Q: What does r2SCAN+rVV10 with HSE06 band edges give for tellurium-site fluorine (F_Te) in chalcopyrite lithium aluminum telluride?
A: The transition level above valence band (+1/0) is 1.63 eV, the transition level below conduction band (+1/0) is 1.46 eV, the transition level above valence band (0/-1) is 1.74 eV and the transition level below conduction band (0/-1) is 1.34 eV.

Task: estimate the r2SCAN with HSE06 band edges result for interstitial H in Mg3HgS4 [P-43m] (remark: further charges may be stable).
Answer: transition level above valence band (+1/-1) 2.43 eV and transition level below conduction band (+1/-1) 0.55 eV